Calculated properties

According to r²SCAN, the metal atom (of those within 4 Å) whose 1s level changes most at interstitial H (charge +1) in low-density a-InGaZnO4 (ρ = 5.24 g/cm³) (remark: such values missed their lab check; a learned potential made the glass; some sites include a lasting rearrangement of the glass) has a size of the quadrupole coupling C_Q of ⁶⁷Zn (mean over 14 sites where that is Zn) of 32.5 MHz, a size of the quadrupole coupling C_Q of ⁶⁷Zn (lowest of 14 sites where that is Zn) of 13.0 MHz, a size of the quadrupole coupling C_Q of ⁶⁷Zn (highest of 14 sites where that is Zn) of 50.8 MHz, a scatter (1σ) of the size of the quadrupole coupling C_Q of ⁶⁷Zn (over 14 sites where that is Zn) of 11.7 MHz, a size of the quadrupole coupling C_Q of ⁶⁷Zn (mean over the 4 sites where it's bonded to 3 O) of 48.4 MHz and a size of the quadrupole coupling C_Q of ⁶⁷Zn (mean over the 10 sites where it's bonded to 4 O) of 26.1 MHz.